formula & space group & case & theory & remark & surface energy [J/m2] \\
\hline
CsCl-type BeRh & - & (3 1 0) facet & r2SCAN & - & 2.5 \\
omega-hafnium & - & (11$\bar{2}$0) facet & r2SCAN & - & 2.1 \\
YNi2 & P6/mmm & (10-11) surface, no spin & LDA & - & 1.6 \\
Wadsley–Roth Nb$_{9}$O$_{25}$V & - & (1 2 1) facet & r2SCAN & - & 1.0 \\
Hf$_{2}$N$_{4}$Th & Cmcm & (1 1 0) facet & r2SCAN & - & 1.6 \\
Rb6Cu3MnTa2Se4S8 & Fddd & (012) surface & r2SCAN & - & 0.2 \\
BaCu$_{12}$O$_{16}$Sr$_{3}$ & Immm & (0 1 2) facet & r2SCAN & - & 0.9 \\
La3Ge2 & R-3 & (11-26) surface & r2SCAN & - & 0.9 \\
Fe$_{4}$HfSi$_{2}$Zr & P4/mmm & (1 0 0) facet, spin-restricted & r2SCAN & may be polar & 2.5 \\
Cs$_{5}$Sc$_{2}$Te$_{4}$ & P$\bar{3}$m1 & (0001) facet & r2SCAN+rVV10 & - & 0.1 \\
GaSbTa & P4/nmm & (0 0 1) facet & PBEsol & - & 1.0 \\
cubic Laves phase HfW$_{2}$ & - & (1 1 0) facet & r2SCAN & - & 3.3 \\
NaAlSe2 & Pna21 & (100) surface & r2SCAN & - & 0.4 \\
Zr3WRe5 & R-3 & (10-14) surface & r2SCAN & - & 3.1 \\
M'-lutetium tantalate & P2/c & (1 1 $\bar{1}$) facet & r2SCAN & - & 1.0 \\
Fe3V2O8(AsO4) & Cmcm & (132) surface & r2SCAN+U & - & 0.7 \\